r2SCAN predicts that B2 TiRu (Pm-3m) has an electron-phonon mass enhancement parameter λ of 0.128 and an electronic mean free path at room temperature of 37.05 nm. Measurements on Na (Im-3m) at ambient pressure find an electron–phonon coupling constant of 0.16 (empirical, from tunnelling, Tc and specific heat). r2SCAN gives body-centered cubic sodium (under 4 GPa) an electron-phonon mass enhancement parameter λ of 0.103 and an electronic mean free path at room temperature of 61.50 nm. r2SCAN predicts that purple plague (AuAl2) (Fm-3m) has an electron-phonon mass enhancement parameter λ of 0.345 and an electronic mean free path at room temperature of 18.62 nm. When unstrained K (Im-3m) is measured, the electron–phonon coupling constant is 0.11 (point-contact (transport-like) lambda, free-electron model, point-contact spectroscopy). PBEsol predicts that body-centered cubic potassium (+1% uniaxial deformation along [110]) has an electron-phonon mass enhancement parameter λ of 0.124 and an electronic mean free path at room temperature of 37.89 nm. In experiments on unstrained Zn (P63/mmc), the electron–phonon coupling constant is 0.38 (by McMillan's formula, from Tc and Debye temperature, mu* = 0.1). PBEsol gives hcp zinc (+2.4% uniaxial deformation along [11-20]) an electron-phonon mass enhancement parameter λ of 0.442 and an electronic mean free path at room temperature of 15.33 nm. As measured, Pt (Fm-3m) has an electron–phonon coupling constant of 0.6 (empirical, from tunnelling, Tc and specific heat). r2SCAN predicts that Pt (Fm-3m) has an electron-phonon mass enhancement parameter λ of 0.704 and an electronic mean free path at room temperature of 5.012 nm. When Mo (bcc, Im-3m) is measured, the electron–phonon coupling constant is 0.41 (by McMillan's formula, Coulomb pseudopotential taken as 0.13). PBEsol predicts that molybdenum (shear strain of +1.5% between the [001] and [110] directions) has an electron-phonon mass enhancement parameter λ of 0.430 and an electronic mean free path at room temperature of 12.67 nm. Measurements on V (Im-3m) at ambient pressure find an electron–phonon coupling constant of 0.6 (empirical, from tunnelling or Tc measurements). r2SCAN predicts that vanadium (Im-3m) (under 4 GPa) (remark: doubtful) has an electron-phonon mass enhancement parameter λ of 2.149 and an electronic mean free path at room temperature of 1.306 nm. r2SCAN predicts that Nb3Ir (Pm-3n) has an electron-phonon mass enhancement parameter λ of 0.479 and an electronic mean free path at room temperature of 5.425 nm. PBEsol predicts that B2 TiOs has an electron-phonon mass enhancement parameter λ of 0.095 and an electronic mean free path at room temperature of 55.19 nm. PBEsol gives AuIn2 (Fm-3m) (under 2 GPa) an electron-phonon mass enhancement parameter λ of 0.359 and an electronic mean free path at room temperature of 16.95 nm. PBEsol gives RuO2 (P42/mnm) (+0.75% uniaxial strain along [110]) an electron-phonon mass enhancement parameter λ of 1.127 and an electronic mean free path at room temperature of 4.241 nm. In experiments on Ta (Im-3m), the electron–phonon coupling constant is 0.69 (empirical, from tunnelling, Tc and specific heat). PBEsol gives tantalum (Im-3m) (remark: doubtful) an electron-phonon mass enhancement parameter λ of 0.939. PBEsol gives YCu (Pm-3m) (remark: doubtful) an electron-phonon mass enhancement parameter λ of 0.378. PBEsol predicts that NbAgCuAl (P4mm) (remark: doubtful) has an electron-phonon mass enhancement parameter λ of 0.189. r2SCAN gives MgSc (Pm-3m) (keeping the MgLa lattice) (remark: doubtful) an electron-phonon mass enhancement parameter λ of 0.480.